First-principles data

Compound; Space group; Case; Method; Strain energy E_s [meV atom⁻¹]; Stress in shear [GPa]
InGa3N4; P6_3mc, No. 186; +3.38% [1-100]/[0001] shear strain; PET-OMat-S (machine-learned potential); 3.657; 2.689